Calculated properties

At the HSEsol level, ordered Al0.5Ga0.5N (space group P3m1) shows a theoretical minimum direct energy gap of 4.140 eV.

At the HSE06@PBE level, LiBiZr2Se6 (space group Pmm2) (at 2 GPa) shows a theoretical minimum direct energy gap of 1.811 eV.